Q: What does TASK give for V_Al near the Al0.5Ga0.5N/GaN(0001) interface, with the Al0.5Ga0.5N pseudomorphic (1.6 Å into the Al0.5Ga0.5N from interface 1, the Ga face, (0001), of GaN against Al0.5Ga0.5N, at a site bonded to 4 N) (remark: one site in one model; one charge is only metastable; the defect moves or rebonds away from this site; the same calculation in HSE06 missed its lab check)?
A: The defect transition level (+4/+3) above EV of GaN is -0.58 eV.

Q: What does HISS give for a near-interface O vacancy complexed with 2 H atoms at SiO2/GaN(1-100) (0.7 Å into the amorphous SiO2 from interface 1) (remark: one site in one model; includes a wider rearrangement of the stack; the same calculation in HSE06 missed its lab check)?
A: The defect transition level (+2/0) above EV of GaN is 2.63 eV.